single gas-phase pair of neutral B and Co atoms, projectile: B, target: Co at rest, energy: lab frame, scattering: classical, potential: repulsive part, state: lowest found by scalar-relativistic r2SCAN (remark: not checked against measurements) → nuclear stopping cross-section S_n(E) at E = 118 eV 52.7 eV Å², nuclear stopping cross-section S_n(E) at E = 355 eV 91.3 eV Å², nuclear stopping cross-section S_n(E) at E = 1183 eV 135 eV Å², nuclear stopping cross-section S_n(E) at E = 3550 eV 164 eV Å²
amorphous-phase InGaZnO4, O atom (bonded to 2 In, 1 Ga and 1 Zn at 1.96 to 2.20 Å), quenched, defect-free, sample ID 7 by r2SCAN with semicore states (remark: such values missed their lab check; a learned potential made the glass) → ¹⁷O quadrupole coupling constant (C_Q) -3.18 MHz